Formula	Space group	Case	Theory	Remark	Distance from the H atom to its nearest neighbour, Zr (charge -3) [Å]
HfZrO4	P21	interstitial H, an ordered alloy	HSE06	this charge state isn't settled	1.93